formula; symmetry; case; functional; remark; result
Hf₆ReGa₂; P6̄2m; -; PET-OMat-S (machine-learned potential); -; lowest optical phonon frequency at Γ (imaginary shown as negative) 54.22 1/cm
Nb₄C₃Hf; P6₃/mmc; biaxial ε_∥ = +3%, (0001) plane; GGA-PBEsol; -; ε_⊥ (normal to the (0001) plane) -1.884 %
Pt2Al3; P-3m1; -; TPSS; -; mean density of states in a window of roughly ±0.2 eV centred on E_F 0.173 states/eV per atom
SnGeSi10; Cm; -; SevenNet-0 (machine-learned potential); -; volume per atom 21.5 Å³/atom
GeSiN₂O; P2₁; biaxial ε_∥ = +3%, (100) plane; GGA-PBE; -; "strain energy E_s 16.46 meV/atom; avg. in-plane stress (+ = tension) 6.734 GPa"
ordered W₀.₇₅Mo₀.₂₅Se₃; P4/mmm; -; LAK; doubtful: it includes the strain energy of another functional's geometry; formation energy 0.33 eV/atom
cuprite (Cu₂O); -; biaxial ε_∥ = +2.4%, (110) plane; GGA-PBE; -; "strain energy E_s 2.276 meV/atom; avg. in-plane stress (+ = tension) 1.229 GPa"
TiW2NbC4; Pmm2; -; GGA-PBEsol; -; mean density of states in a window of roughly ±0.2 eV centred on E_F 0.679 states/eV per atom